Simulation summary

[GFN1-xTB (tight binding)] GeSi₄C₅ (space group I4̄m2, tetragonal): shear modulus (Hill average) = 131.7 GPa, Young's modulus (Hill average) = 323.1 GPa, elastic constant C11 = 396.5 GPa, elastic constant C12 = 57.40 GPa, elastic constant C13 = 136.0 GPa
[GLLB-SC] InAl3N4 (space group Pm): hole mass (harmonic mean over directions) = 0.781 m_e
[PET-OMat-S (machine-learned potential)] Ti-Mo-Al compound TiMo₆Al (space group Pm3̄, cubic), uniaxial strain ε = +1.5% along [111]: volume = 15.8 Å³ per atom
[rev-vdW-DF2] In2SbF (space group P-6m2): density = 6.124 g/cm³, mean distance to the nearest neighbour = 2.834 Å, lattice constant a = 3.337 Å, lattice constant c = 20.82 Å, mean distance from the In site to its first shell of neighbours = 2.903 Å